DFT results

compound, space group, method, result
Hf2ZrNiPd3As4, Pm, DFT-r2SCAN, "electrons per atom (filled shells, Hf 5d) 3.0; band centre from the Fermi level (filled shells, Hf 5d) -3.22 eV; electrons per atom (filled shells, Zr 4d) 3.1; band centre from the Fermi level (filled shells, Zr 4d) -3.08 eV; electrons per atom (filled shells, Ni 3d) 8.9; band centre from the Fermi level (filled shells, Ni 3d) -2.05 eV"
La2Co, C2/m, r²SCAN+rVV10, "electrons per atom (filled shells, La 5d) 2.3; band centre from the Fermi level (filled shells, La 5d) -1.63 eV; electrons per atom (filled shells, La 4f) 0.2; band centre from the Fermi level (filled shells, La 4f) -1.43 eV; electrons per atom (filled shells, Co 3d) 7.9; band centre from the Fermi level (filled shells, Co 3d) -1.77 eV"
Hf2ZrNiRh2Al3, Amm2, DFT-r2SCAN, "electrons per atom (filled shells, Rh 4d) 8.3; band centre from the Fermi level (filled shells, Rh 4d) -3.19 eV; electrons per atom (filled shells, Al 3p) 2.4; band centre from the Fermi level (filled shells, Al 3p) -3.09 eV"
BaPb2(BO3)2, P-3, r²SCAN+rVV10, "electrons per atom (filled shells, B 2p) 1.1; band centre from the valence band top (filled shells, B 2p) -4.01 eV; electrons per atom (filled shells, O 2p) 5.0; band centre from the valence band top (filled shells, O 2p) -2.49 eV"
MgH10As4O16, P-1, r²SCAN+rVV10, "electrons per atom (filled shells, H 1s) 0.3; band centre from the valence band top (filled shells, H 1s) -6.43 eV; electrons per atom (filled shells, As 4s) 0.6; band centre from the valence band top (filled shells, As 4s) -8.91 eV; electrons per atom (filled shells, As 4p) 1.2; band centre from the valence band top (filled shells, As 4p) -4.76 eV"
C16H17AlBrNS, P-1, r²SCAN+rVV10, "electrons per atom (filled shells, N 2p) 3.6; band centre from the valence band top (filled shells, N 2p) -5.11 eV; electrons per atom (filled shells, H 1s) 0.8; band centre from the valence band top (filled shells, H 1s) -5.69 eV; electrons per atom (filled shells, Al 3p) 1.2; band centre from the valence band top (filled shells, Al 3p) -3.13 eV"
HfTi2Ni2Pd2As4, Pm, DFT-r2SCAN, "electrons per atom (filled shells, Pd 4d) 9.1; band centre from the Fermi level (filled shells, Pd 4d) -4.17 eV; electrons per atom (filled shells, As 4s) 1.6; band centre from the Fermi level (filled shells, As 4s) -12.26 eV; electrons per atom (filled shells, As 4p) 3.8; band centre from the Fermi level (filled shells, As 4p) -4.41 eV"
PtAg2Au9, P4/mmm, DFT-r2SCAN, "electrons per atom (filled shells, Pt 5d) 9.3; band centre from the Fermi level (filled shells, Pt 5d) -2.36 eV; electrons per atom (filled shells, Ag 4d) 9.9; band centre from the Fermi level (filled shells, Ag 4d) -4.55 eV; electrons per atom (filled shells, Au 5d) 9.8; band centre from the Fermi level (filled shells, Au 5d) -4.22 eV"
PtCu4Au, Immm, DFT-r2SCAN, "electrons per atom (filled shells, Pt 5d) 9.3; band centre from the Fermi level (filled shells, Pt 5d) -2.99 eV; electrons per atom (filled shells, Cu 3d) 9.8; band centre from the Fermi level (filled shells, Cu 3d) -2.56 eV; electrons per atom (filled shells, Au 5d) 9.7; band centre from the Fermi level (filled shells, Au 5d) -4.91 eV"
Rb2Pb2PaS6, C2/m, r²SCAN+rVV10, "electrons per atom (filled shells, Pa 5f) 1.6; band centre from the Fermi level (filled shells, Pa 5f) -1.30 eV; electrons per atom (filled shells, S 3p) 4.6; band centre from the Fermi level (filled shells, S 3p) -1.82 eV"
SrPb2NpO6, R3, r²SCAN+U, "electrons per atom (filled shells, Pb 6s) 1.9; band centre from the valence band top (filled shells, Pb 6s) -5.61 eV; electrons per atom (filled shells, Pb 6p) 0.9; band centre from the valence band top (filled shells, Pb 6p) -2.78 eV; electrons per atom (filled shells, Np 6d) 1.7; band centre from the valence band top (filled shells, Np 6d) -3.42 eV"
V5Mo4Re, P4/mmm, DFT-r2SCAN, "electrons per atom (filled shells, V 3d) 3.9; band centre from the Fermi level (filled shells, V 3d) -1.79 eV; electrons per atom (filled shells, Mo 4d) 5.4; band centre from the Fermi level (filled shells, Mo 4d) -2.22 eV; electrons per atom (filled shells, Re 5d) 6.0; band centre from the Fermi level (filled shells, Re 5d) -2.85 eV"
Sr4HgTl3, I4/mmm, DFT-r2SCAN, "electrons per atom (filled shells, Hg 5d) 10; band centre from the Fermi level (filled shells, Hg 5d) -7.47 eV; electrons per atom (filled shells, Tl 6s) 1.7; band centre from the Fermi level (filled shells, Tl 6s) -6.48 eV; electrons per atom (filled shells, Tl 6p) 2.8; band centre from the Fermi level (filled shells, Tl 6p) -1.09 eV"
ZnAl2SiO6, C2/c, DFT-r2SCAN, "electrons per atom (filled shells, Zn 3d) 9.9; band centre from the valence band top (filled shells, Zn 3d) -4.14 eV; electrons per atom (filled shells, Al 3p) 0.7; band centre from the valence band top (filled shells, Al 3p) -3.25 eV; electrons per atom (filled shells, Si 3p) 0.9; band centre from the valence band top (filled shells, Si 3p) -4.04 eV"
Fe2SnCl8, C2/m, r²SCAN+U+rVV10, "electrons per atom (filled shells, Fe 3d) 5.9; band centre from the valence band top (filled shells, Fe 3d) -5.85 eV; electrons per atom (filled shells, Sn 5s) 1.9; band centre from the valence band top (filled shells, Sn 5s) -4.41 eV; electrons per atom (filled shells, Sn 5p) 1.3; electrons per atom (filled shells, Cl 3p) 5.5"
Cr2PdC, R3m, DFT-r2SCAN, "electrons per atom (filled shells, Cr 3d) 4.9; band centre from the Fermi level (filled shells, Cr 3d) -2.63 eV; electrons per atom (filled shells, Pd 4d) 9.3; band centre from the Fermi level (filled shells, Pd 4d) -3.08 eV; electrons per atom (filled shells, C 2p) 3.3; band centre from the Fermi level (filled shells, C 2p) -4.74 eV"
C14H12Br2HgN2O4, C2/c, r²SCAN+rVV10, "electrons per atom (filled shells, N 2p) 3.6; band centre from the valence band top (filled shells, N 2p) -3.87 eV; electrons per atom (filled shells, H 1s) 0.7; band centre from the valence band top (filled shells, H 1s) -5.36 eV; electrons per atom (filled shells, Hg 5d) 9.9; band centre from the valence band top (filled shells, Hg 5d) -5.12 eV"
Er2Ni3B6, Cmmm, DFT-r2SCAN, "electrons per atom (filled shells, Er 5d) 2.1; band centre from the Fermi level (filled shells, Er 5d) -3.89 eV; electrons per atom (filled shells, Ni 3d) 8.7; band centre from the Fermi level (filled shells, Ni 3d) -2.67 eV; electrons per atom (filled shells, B 2p) 2.6; band centre from the Fermi level (filled shells, B 2p) -4.34 eV"
Sc2Pd, Pnma, DFT-r2SCAN, "electrons per atom (filled shells, Sc 3d) 1.8; band centre from the Fermi level (filled shells, Sc 3d) -1.51 eV; electrons per atom (filled shells, Pd 4d) 9.2; band centre from the Fermi level (filled shells, Pd 4d) -3.71 eV"
MgZr4SnC2, P-6m2, DFT-r2SCAN, "electrons per atom (filled shells, Zr 4d) 3.0; band centre from the Fermi level (filled shells, Zr 4d) -2.35 eV; electrons per atom (filled shells, Sn 5s) 1.4; band centre from the Fermi level (filled shells, Sn 5s) -7.57 eV; electrons per atom (filled shells, Sn 5p) 2.8; band centre from the Fermi level (filled shells, Sn 5p) -2.94 eV"
Ca3AuSb, P21/m, r²SCAN+rVV10, "electrons per atom (filled shells, Au 5d) 9.8; band centre from the Fermi level (filled shells, Au 5d) -4.93 eV; electrons per atom (filled shells, Sb 5s) 1.8; band centre from the Fermi level (filled shells, Sb 5s) -9.52 eV; electrons per atom (filled shells, Sb 5p) 4.9; band centre from the Fermi level (filled shells, Sb 5p) -2.65 eV"
Ba3ScSb2O9, P-3m1, DFT-r2SCAN, "electrons per atom (filled shells, Sb 5p) 1.1; band centre from the Fermi level (filled shells, Sb 5p) -7.15 eV; electrons per atom (filled shells, O 2p) 5.1; band centre from the Fermi level (filled shells, O 2p) -4.80 eV"
Ca2RuInN, P4/mmm, DFT-r2SCAN, "electrons per atom (filled shells, N 2p) 4.3; band centre from the Fermi level (filled shells, N 2p) -4.61 eV"
Er6Co2Ga, Immm, DFT-r2SCAN, "electrons per atom (filled shells, Ga 4p) 2.6; band centre from the Fermi level (filled shells, Ga 4p) -1.73 eV"